Calculated properties

Formula  System  Theory  Remark  Result
the aqueous cleavage of the Sn-O bond of Sn(OH)3-OSn(OH)2CH3 (a cluster model of a tin-oxo resist) by acid hydrolysis with H3O⁺  3 further explicit waters, etchant at 1 mol/L, hydrolysis  PBE0-D3(BJ)/SMD//B3LYP-D4  this method missed its lab check; the change with temperature is unreliable; the metal has fewer neighbors than in many solids, so may react far more easily than its film; the metal may hold too few waters; ωB97M-V's barriers on metals are below measured ones; forms with a further bridge, which can be much lower, were left out  log10 of the per-bond transition state theory rate in s⁻¹ at 80 °C in 1 M etchant 5.4; log10 of the per-bond transition state theory rate in s⁻¹ at 160 °C in 1 M etchant 6.8
the aqueous cleavage of the Si-Si bond of SiH(SiH3)(OH)-SiH3 (a cluster model of silicon) by H3PO4  3 further explicit waters, etchant at 1 mol/L, direct path with no adduct  DLPNO-CCSD(T)/CBS//B3LYP-D4 plus ωB97M-V/SMD solvation  this method missed its lab check; the change with temperature is unreliable  log10 of the per-bond transition state theory rate in s⁻¹ at 80 °C in 1 M etchant -7.1; log10 of the per-bond transition state theory rate in s⁻¹ at 160 °C in 1 M etchant -5.4
the aqueous cleavage of the Si-N bond of Si(NH2)3-NH2 (a cluster model of silicon nitride) by H2F3⁻  3 further explicit waters, etchant at 1 mol/L, associative path  ωB97M-V/C-PCM//B3LYP-D4  this method missed its lab check; the change with temperature is unreliable; ωB97M-V's Si-N barriers are far below those from measured etch rates  log10 of the per-bond transition state theory rate in s⁻¹ at 80 °C in 1 M etchant 6.7
OH⁻-mediated Si–Ge bond scission in the SiGe model cluster Si(SiH3)2(OH)-GeH3 in water  3 additional explicit water molecules, 1 M etchant, direct pathway without adduct formation  r2SCAN-D4/SMD//B3LYP-D4  this method missed its lab check; the change with temperature is unreliable; ωB97M-V's barriers for Ge and SiGe are far above those from measured etch rates  log10 of the per-bond transition state theory rate in s⁻¹ at 80 °C in 1 M etchant 3.7
the aqueous cleavage of the B-O bond of B(OH)2-OSi(OH)3 (a cluster model of borosilicate glass) by OH⁻  3 further explicit waters, etchant at 1 mol/L, associative path  LC-ωPBE-D3(BJ)/SMD//B3LYP-D4  this method missed its lab check; the change with temperature is unreliable  log10 of the per-bond transition state theory rate in s⁻¹ at 80 °C in 1 M etchant 5.5
cleavage of the B–O bond in the [BF3-OH]⁻ anion by aqueous HF  3 additional explicit water molecules, 1 M etchant, direct pathway without adduct formation  r2SCAN-D4/SMD//B3LYP-D4  this method missed its lab check; the change with temperature is unreliable  log10 of the per-bond transition state theory rate in s⁻¹ at 80 °C in 1 M etchant -3.4
scission of the Si-N bond of Si(NHSiH3)2(OH)-NHSiH3 (a Si3N4 model cluster) by HF2⁻ in aqueous solution  microsolvated by 3 extra waters, 1 mol/L etchant, associative route  DLPNO-CCSD(T)/CBS//B3LYP-D4 plus ωB97M-V/SMD solvation  this method missed its lab check; the change with temperature is unreliable; ωB97M-V's Si-N barriers are far below those from measured etch rates  log10 of the per-bond transition state theory rate in s⁻¹ at 80 °C in 1 M etchant 2.2
cleavage of the Ge–O bond by aqueous F⁻ in the Ge(OGeH3)(OH)2-OGeH3 cluster model of GeO2  microsolvated by 3 extra waters, 1 mol/L etchant, associative route  ωB97M-V/C-PCM//B3LYP-D4  this method missed its lab check; the change with temperature is unreliable  log10 of the per-bond transition state theory rate in s⁻¹ at 80 °C in 1 M etchant 2.0
the aqueous cleavage of the Si-H bond of SiHF2-H by HF2⁻  3 further explicit waters, etchant at 1 mol/L, associative path  ωB97M-V/C-PCM//B3LYP-D4  this method missed its lab check; the change with temperature is unreliable  log10 of the per-bond transition state theory rate in s⁻¹ at 80 °C in 1 M etchant 5.8
aqueous cleavage of the In-O bond of [In(OH)3-OSi(OH)3]⁻ (a cluster model of a silicate of In) by F⁻  3 extra explicit H2O, [etchant] = 1 M, incoming ligand coordinates to the metal first  ωB97M-V/C-PCM//B3LYP-D4  this method missed its lab check; the change with temperature is unreliable; continuum solvation is poor at so high a charge; the metal has fewer neighbors than in many solids, so may react far more easily than its film; the metal may hold too few waters; ωB97M-V's barriers on metals are below measured ones; forms with a further bridge, which can be much lower, were left out  log10 of the per-bond transition state theory rate in s⁻¹ at 80 °C in 1 M etchant 7.4
the aqueous cleavage of the Si-H bond of SiH2(GeH3)-H (a cluster model of SiGe) by HF  3 further explicit waters, etchant at 1 mol/L, associative path  r2SCAN-D4/SMD//B3LYP-D4  this method missed its lab check; the change with temperature is unreliable  log10 of the per-bond transition state theory rate in s⁻¹ at 80 °C in 1 M etchant 1.3
wet-etch step in which aqueous NH2OH, reacting through its O, breaks the Si-O bond of Si(OH)2F-OSiH3 (cluster model for SiO2)  microsolvated by 3 extra waters, 1 mol/L etchant, associative route  ωB97M-V/C-PCM//B3LYP-D4  this method missed its lab check; the change with temperature is unreliable  log10 of the per-bond transition state theory rate in s⁻¹ at 80 °C in 1 M etchant -0.4